Calculated properties

orthorhombic InSn2Bi (space group Pmmn) by r2SCAN+rVV10 → shortest In–Bi bond length 3.06 Å, smallest tin–tin separation d_min 3.06 Å
cubic Ti2Ni (space group Fd-3m) by r2SCAN meta-GGA → shortest Ti–Ni bond length 2.49 Å
perovskite gadolinium manganite by r2SCAN+U → shortest Mn–O bond length 1.92 Å, shortest Gd–O bond length 2.29 Å
AgBSe2 (space group Cc) by r2SCAN meta-GGA → shortest B–Se bond length 1.93 Å, shortest Ag–Se bond length 2.62 Å